Calculations on InPt2ScSr in I-4m2 with r²SCAN yield a lattice constant a of 4.364 Å and a lattice constant c of 12.01 Å.

Calculations on the P(O) defect (site 1 of 3) in a sheet of SnI2O6F2 (1/18 substitution) with HSE yield a lattice constant a of 5.580 Å, a lattice constant b of 6.265 Å, a height between the outermost atoms of 3.373 Å, a mean distance from the doped site to its 2 nearest neighbours of 2.514 Å and a change in area per atom of 1.898 %.